The reaction O-H* + MoO2Br2 → O-MoO2Br* + HBr at a full inhibitor layer of bis(dimethylamino)dimethylsilane (bound by SiMe2(NMe2)2 + H* → SiC4H12N* + C2H7N; 2.1 per nm²), less one molecule per cell, on non-crystalline SiO2 with 4.1 surface OH groups per square nanometer (10 Pa gas pressure, 1.45 nm² cell) was studied in transition-state theory on rev-vdW-DF2//r2SCAN+rVV10 (remark: not checked against measurements; a higher saddle may lie on the way; an unconfirmed saddle; one patch of a glass that a learned potential made; the reference layer relaxed to a lower form; the slab has a lower form; with estimated vibrations), where its log10 of the net rate per site in s⁻¹, ignoring competing reactions (250 °C) equals -2.3, its log10 of the net rate per site in s⁻¹, ignoring competing reactions (400 °C) equals -2.1 and its log10 of the net rate per site in s⁻¹, ignoring competing reactions (550 °C) equals -1.9.